First-principles data

- FeAl (Pm-3m): PW91 bulk modulus B 178 GPa; vs observed: bulk modulus = 152 GPa (B2)
- Li2AgSn (Fm-3m): DFT (PBEsol) bulk modulus B 48 GPa
- MoNb2CN2 (P-6m2, no. 187): MACE-MPA-0 (machine-learned potential) bulk modulus B 325 GPa
- ZrSiC2 (P6_3mc, no. 186): PET-OMAD-S (machine-learned potential) bulk modulus B 161 GPa
- Ga3Te4 (Fd-3m): DFT (PBEsol) bulk modulus B 49 GPa
- Pt4SiGe3 (Pm): MACE-MPA-0 (machine-learned potential) bulk modulus B 155 GPa
- KScTi2O6 (Fm-3m, no. 225): DFT (PBE) bulk modulus B 178 GPa
- Ni3Ag3Ga2 (Pmmm, no. 47): MACE-MPA-0 (machine-learned potential) bulk modulus B 116 GPa
- Ga6As5Sb (Cm, no. 8): PET-OMat-S (machine-learned potential) bulk modulus B 54 GPa
- Hg3S2Se (P3m1, no. 156), at 3 GPa: PET-OMat-S (machine-learned potential) bulk modulus B 60 GPa
- Sc2O2Se (I4/mmm, no. 139): SevenNet-0 (machine-learned potential) bulk modulus B 94 GPa
- K4GeCS6 (P-62m, no. 189): DFT (PBE) bulk modulus B 18 GPa
- sodium metaantimonate (P4/mbm, no. 127): MACE-MPA-0 (machine-learned potential) bulk modulus B 137 GPa
- cadmium zirconate (R3c, no. 161): DFT (PBEsol) bulk modulus B 175 GPa
- ordered Cd0.25Zn0.75S0.5Se0.5 (P3m1, no. 156): DFT (PBE) bulk modulus B 57 GPa
- rock-salt scandium monosulphide (Fm-3m, no. 225): MACE-MPA-0 (machine-learned potential) bulk modulus B 105 GPa